First-principles data

G0W0 from r2SCAN (with r2SCAN's spin-orbit coupling added) gives Li<sub>2</sub>HfO<sub>3</sub> (#65) a calculated least direct gap by G0W0 with spin-orbit coupling of 7.10 eV and a calculated excess of the least direct gap over the band gap by G0W0 with spin-orbit coupling of 0.46 eV. DFT-r2SCAN predicts that Cu<sub>2</sub>InGaSe<sub>4</sub> (#82) has a formation energy of -0.56 eV/atom. r2SCAN+rVV10 predicts that Sn<sub>2</sub>As<sub>2</sub>Te<sub>5</sub> (#8) has a density of 6.39 g/cm³, an energy above competing phases of 31 meV/atom and a cohesive energy of 2.94 eV/atom. r2SCAN+rVV10 predicts that GeCl<sub>4</sub> (#14) has a density of 2.53 g/cm³, an energy above competing phases of -337 meV/atom and a cohesive energy of 3.02 eV/atom. r2SCAN+rVV10 predicts that the (001) surface of CsZnBi (P4/nmm) has a surface energy of 0.15 J/m2. DFT-r2SCAN predicts that Hf<sub>4</sub>C<sub>3</sub>Sb (#194) has a volume of 14.8 Å³/atom. HSE06+D3 gives GaS (#160) a formation energy of -0.77 eV/atom. Measurements on GaS (P63/mmc) find a formation enthalpy of -209.3 kJ/mol (298 K). DFT-PBEsol gives Co<sub>4</sub>ZnGa<sub>11</sub> (#10) a bulk modulus of 116 GPa. DFT-r2SCAN gives a (01-12)-oriented surface of Pd<sub>6</sub>Te (#166) a surface energy of 1.17 J/m2. DFT-r2SCAN predicts that Ta<sub>2</sub>NbMoTe<sub>8</sub> (#6) has a ratio of the second-greatest to the greatest of the three principal plasma energies of 0.47, a share of sunlight that a flat surface absorbs of 57 %, a plasmonic quality −ε1/ε2 at 1550 nm of 0.00, a reflectance at 1550 nm of 51 % and a contrast of the reflectance between polarisations at 1550 nm of 22 points. r2SCANh predicts that HfSiO4 (I41/amd) has a calculated least direct gap of 7.36 eV, a calculated band gap with spin-orbit coupling of 6.98 eV, a density of 6.99 g/cm³ and an energy above competing phases of -41 meV/atom. In the lab, it shows a density of 7 g/cm³ (tetragonal, 298 K). In the lab, HfSiO4 (amorphous) shows a band gap of 6.0 eV. TASK predicts that ZnInAsSe (#160) has a calculated excess of the least direct gap over the band gap in TASK of 0.00 eV. DFT-HSE06 predicts that Te2Se (P63mc) has a calculated band gap of 0.59 eV. DFT-r2SCAN gives LiZnAsO<sub>4</sub> (#74) a bulk modulus of 120 GPa. HSE06, on the structure from r2SCAN+U+rVV10, of the electrons alone, at long wavelengths gives Mn<sub>3</sub>Fe<sub>4</sub>V<sub>6</sub>O<sub>24</sub> (#2) a refractive index of 2.142 and a birefringence of 0.056. r2SCAN+rVV10 gives the (02-21) surface of Sr3Pd2 (R-3) a work function of 2.47 eV. DFT-r2SCAN predicts that Zr<sub>3</sub>GeO<sub>8</sub> (#121) has a highest zone-centre line's slope with pressure of 3.24 cm⁻¹ per GPa, a highest zone-centre line's Grüneisen parameter of 0.92, a highest Raman-active line's slope with pressure of 3.24 cm⁻¹ per GPa, a least Grüneisen parameter of a zone-centre line above 50 cm⁻¹ of -0.07 and a bulk modulus under hydrostatic pressure of 217 GPa. AMSET without the carriers' screening of phonons (r2SCAN's bands fitted to HSE06's, with spin-orbit coupling) gives BaZnO2 (P3121) a share of polar phonons in the pure crystal's scattering of holes at 600 K of 96 %, a ratio of the best axis's peak power factor with holes at 600 K by AMSET to the worst axis's at that doping of 1.0, a peak power factor with holes at 600 K by AMSET along the best axis of 2.3 μW/(cm K²), a conductivity with 10¹⁹ holes per cm³ at 600 K by AMSET of 1 S/cm and a mobility with 10¹⁹ holes per cm³ at 600 K by AMSET of 0.0 cm²/(V s). DFT-r2SCAN predicts that FeNiAs (Pm) has a lead of the lowest order, collinear or not, over parallel spins of 73 meV per magnetic atom. r2SCAN+rVV10 predicts that a (0 0 1)-oriented surface of CaAg<sub>2</sub>O<sub>4</sub> (#88) has a surface energy of 1.63 J/m2. DFT-r2SCAN predicts that NaAlS<sub>2</sub> (#122) has a net magnetic moment of 0.00 μB/atom. DFT-r2SCAN gives MoSi2-type Hf<sub>2</sub>Cu (#139) a shear modulus of 60.5 GPa and a Young's modulus of 157 GPa. DFT-r2SCAN gives CaCu<sub>3</sub>Zn<sub>2</sub> (#191) a volume of 15.6 Å³/atom. DFT-r2SCAN predicts that Ge<sub>2</sub>Te<sub>3</sub> (#15) has a formation energy of -0.05 eV/atom. DFT-r2SCAN predicts that olivine-type Mg<sub>2</sub>SnSe<sub>4</sub> has a shear modulus of 23 GPa and a Young's modulus of 60 GPa. DFT-r2SCAN gives ordered Mg<sub>0.25</sub>Zn<sub>0.75</sub>S (#215) a calculated Kane energy of the transition across the least direct gap of 10.61 eV. r2SCAN with independent particles and HSE06's gap, where absorption reaches 1 per μm gives rutile GeO<sub>2</sub> (remark: 0.83 eV above the gap) a photon energy at which absorption reaches 1 per μm of 4.57 eV. DFT-r2SCAN predicts that Ag<sub>3</sub>O (#162) has a formation energy of -0.13 eV/atom. DFT-r2SCAN predicts that SrIn<sub>2</sub>P<sub>2</sub> (#194) has a bulk modulus of 57 GPa. DFT-r2SCAN predicts that Er<sub>2</sub>Pd<sub>3</sub>In (#164) (remark: 4f moments left out) has a net magnetic moment of 0.00 μB/atom. DFT-r2SCAN gives BaZr4(AsO4)6 (R-3) a formation energy of -2.33 eV/atom. Boltzmann equation in the hybrid HSE06, with Sn's mass set to 72.6 predicts that Zn<sub>2</sub>SnGeP<sub>4</sub> (#82) (temperature: 300, grain: 20, mass of: Sn, mass: 72.6) has a share of the lattice thermal conductivity that is tunnelling between modes at 300 K by the Boltzmann equation in HSE06, with one element's mass changed of 0.36 %, a share of the heat-carrying phonons' scattering that is by four-phonon collisions at 300 K by the Boltzmann equation in HSE06, with one element's mass changed of 9.2 %, a free path beyond which half of the heat is carried at 300 K by the Boltzmann equation in HSE06, with one element's mass changed of 486.9 nm, a lattice thermal conductivity along a at 300 K by the Boltzmann equation in HSE06, with one element's mass changed of 35.00 W/(m K), a lattice thermal conductivity along b at 300 K by the Boltzmann equation in HSE06, with one element's mass changed of 35.00 W/(m K) and a lattice thermal conductivity along c at 300 K by the Boltzmann equation in HSE06, with one element's mass changed of 35.04 W/(m K).